DFT results

Q: What does DD-PBE0 on HSE06 geometries give for a pair made of a hydrogen interstitial and a vacant gallium site in monoclinic InGaZnO$_4$ (space group P2/m, No. 10) (Ga and Zn ordered in rows, charge -1, spin 1/2, about C1 symmetry, nucleus: Zn with 4 O at 1.91 to 2.00 Å, 2.3 Å from the atom with the most spin) (remark: this charge is never the stable one; the isotropic part lacks core polarization)?
A: The a$_{iso}$(⁶⁷Zn) is -29.4 MHz and the ⁶⁷Zn anisotropic hyperfine constant b (A∥ = a + 2b) is 3.60 MHz.

Q: What does DD-PBE0 on HSE06 geometries give for a pair made of a substitutional nitrogen impurity at the oxygen site and a substitutional nitrogen impurity at the oxygen site in zincite (ZnO) (charge +1, spin 1/2, about C1 symmetry, nucleus: Zn with 2 O at 1.98 to 2.00 Å, 1 N at 2.10 Å and 1 Zn at 2.57 Å, 2.81 Å from the atom with the most spin) (remark: this charge is never the stable one; the isotropic part lacks core polarization)?
A: The a$_{iso}$(⁶⁷Zn) is 11.5 MHz and the ⁶⁷Zn anisotropic hyperfine constant b (A∥ = a + 2b) is 4.75 MHz.